Calculated properties

At the MS-B86bl level, ZrIrZnIn (space group F-43m) (-1% uniaxial strain along [110]) shows a density of states within about 0.2 eV of the Fermi energy of 0.201 states/eV per atom, a Fermi velocity averaged over the Fermi surface of 2.661 10⁵ m/s, a strain energy per atom of 0.178 meV/atom and a tension-positive uniaxial stress of -0.493 GPa.

According to MACE-MPA-0 (machine-learned potential), Li2NaTaS4 (space group P-42m) has a volume per atom of 32.4 Å^3/atom.

According to DFT-PBEsol, RhPt3 (space group Pmmm) has an elastic Debye temperature θ_D of 306.2 K.

At the MS2 level, trigonal dititanium carbide (space group R-3m) shows a density of states within about 0.2 eV of the Fermi energy of 0.667 states/eV per atom and a Fermi velocity averaged over the Fermi surface of 2.943 10⁵ m/s.

At the TASK level, CdZnSc4O8 (space group F-43m) (at the lattice parameters of CdZnIn4O8) shows a theoretical bandgap of 4.37 eV.

At the DFT-HSE06 level, Rb2NiF6 (space group Fm-3m) (on the lattice of Cs2NiF6) shows a theoretical minimum direct energy gap of 4.469 eV.

At the DFT-PBEsol level, ordered MgS0.5Se0.5 (space group I-42d) shows an E − E(R-3m) of 55.25 meV/atom.

At the DFT-PBEsol level, Rb2Sc2F4Br3Cl (space group I4mm) (-3% equibiaxial strain in (001)) shows a static dielectric constant κ of 8.0.

According to r2SCAN0, GeSi2 (space group Imma) (+1% [010] uniaxial strain) has a theoretical minimum direct energy gap of 2.279 eV.

According to DFT-PBEsol, BaTiNb2O8 (space group P-3m1) has a wavenumber of the lowest-lying optical phonon at the Brillouin zone centre (negative if imaginary) of -38.15 cm^-1, a one-third of the trace of the high-frequency dielectric tensor of 4.228, a long-wavelength index of refraction (isotropic average) of 2.056 and a refractive index difference n_e − n_o of -0.074.

According to DFT-HSE06, Ta2PtPd (space group Cmmm) has an E_form of -0.57 eV atom⁻¹.

According to MACE-MPA-0 (machine-learned potential), PtAl6 (space group C2/m) has an E_form of -0.26 eV atom⁻¹.

According to DFT-PBEsol, ordered Mg0.75Cd0.25Te (space group P-4m2) has a volume per atom of 33.5 Å^3/atom.

At the RPA@r2SCAN level, WCo (space group P4/mmm) shows an E_form of 0.13 eV atom⁻¹.

According to Stillinger-Weber (force field), ordered Hg0.6Zn0.4Te (space group I-4m2) (+2.4% [001] uniaxial strain) has a wavenumber of the lowest-lying optical phonon at the Brillouin zone centre (negative if imaginary) of 30.82 cm^-1.

At the r2SCAN+D3(BJ) level, MgCd2S3 (space group Cmc2_1) shows a wavenumber of the lowest-lying optical phonon at the Brillouin zone centre (negative if imaginary) of 47.20 cm^-1, a one-third of the trace of the high-frequency dielectric tensor of 4.747 and a long-wavelength index of refraction (isotropic average) of 2.179.